Computed values

According to SevenNet-l3i5 (machine-learned potential), ordered Zn₀.₅Hg₀.₅Te in P3m1 ((112̄0) in-plane biaxial strain of -3%) has a strain-induced change in total energy of 10.51 meV atom⁻¹ and an average in-plane stress (σ_xx + σ_yy)/2 (tensile > 0) of -1.612 GPa.
According to N12, SnSi₂ (tin silicide) in P3m1 ((0001) in-plane biaxial strain of +3.6%) has a strain-induced change in total energy of 29.34 meV atom⁻¹ and an average in-plane stress (σ_xx + σ_yy)/2 (tensile > 0) of 5.120 GPa.
At the BEEF-vdW level, Ag2HgSnS3Se in Cm (+2% uniaxial strain along [010]) shows a strain-induced change in total energy of 1.146 meV atom⁻¹ and a σ_uniaxial (tensile > 0) of 0.684 GPa.
At the DFT (PBEsol) level, Al₃PAs₂ in I4̄m2 (+2% biaxial (001) strain at constant perpendicular cell length) shows a strain-induced change in total energy of 9.057 meV atom⁻¹ and an average in-plane stress (σ_xx + σ_yy)/2 (tensile > 0) of 3.189 GPa.
At the optB86b-vdW level, As₂Se₃ in P3̄m1 (+2.4% biaxial (0001) strain at constant perpendicular cell length) shows a strain-induced change in total energy of 10.21 meV atom⁻¹ and an average in-plane stress (σ_xx + σ_yy)/2 (tensile > 0) of 2.823 GPa.
At the PET-MAD-S 1.6 (machine-learned potential) level, Cs₅H₃F₂ in C2/m ((001) in-plane biaxial strain of +2.4%) shows a strain-induced change in total energy of 2.819 meV atom⁻¹ and an average in-plane stress (σ_xx + σ_yy)/2 (tensile > 0) of 0.570 GPa.
At the rVV10 level, AuTlBr₄ (gold thallium bromide) in C2/m ((010) in-plane biaxial strain of -1.5%) shows a strain-induced change in total energy of 1.562 meV atom⁻¹ and an average in-plane stress (σ_xx + σ_yy)/2 (tensile > 0) of -0.518 GPa.
According to DFT (r2SCAN), PoGa₂S₄ in I4/m ((001) in-plane biaxial strain of +3.6%) has a strain-induced change in total energy of 6.880 meV atom⁻¹ and an average in-plane stress (σ_xx + σ_yy)/2 (tensile > 0) of 1.138 GPa.